First-principles data

SiGe (F-43m) with Ga on 6.25% of the Si sites (1.5×10²¹ cm⁻³), ordered alloy, periodic array of neutral dopants, at the undoped r2SCAN lattice, no spin-orbit coupling
functional: HSE06 on r2SCAN geometries
remark: not checked against measurements
p/NA: 1
theoretical intrinsic band gap of the host material: 1.091 eV